Simulation summary

Within rev-vdW-DF2, an ordered monolayer of the amine C18H39N (R-NH2 → RNH2*, R = octadecyl) on bare W(110) (3.54 molecules per nm², 1 per cell) (remark: this kind of calculation missed its lab check) is found to have a coating thickness t (highest atom of the surface before coating to highest atom of the monolayer, H ignored) of 16.1 Å.
An ordered monolayer of the phosphonic acid C12H24F3O3P (R-PO(OH)2 → RPO3H* + H*, R = 12,12,12-trifluorododecyl, H* on a surface anion) on bare Cu2O(111) surface (2.15 × 10¹⁴ molecules/cm², 2 per cell) was studied in rev-vdW-DF2 (remark: this kind of calculation missed its lab check; a non-stoichiometric surface may be more stable; a proton has passed between the heads, so the equation gives their average form; includes a rearrangement of the surface), where its coating thickness t (highest atom of the surface before coating to highest atom of the monolayer, H ignored) equals 9.6 Å.
Within rev-vdW-DF2, an ordered monolayer of the thiol C8H18S (R-SH → RS* + ½ H2, R = octyl) on clean Cu(100) (5.26 × 10¹⁴ molecules/cm², 2 per cell) (remark: this kind of calculation missed its lab check; without the metal adatoms that real thiolates bind) is found to have a coating thickness t (highest atom of the surface before coating to highest atom of the monolayer, H ignored) of 10.7 Å.
An ordered monolayer of the carboxylic acid C13H10O2 (R-COOH → RCOO* + ½ H2, R = biphenyl-4-yl) on clean Mo(110) (4.77 × 10¹⁴ molecules/cm², 2 per cell) was studied in rev-vdW-DF2 (remark: this kind of calculation missed its lab check), where its coating thickness t (highest atom of the surface before coating to highest atom of the monolayer, H ignored) equals 11.2 Å.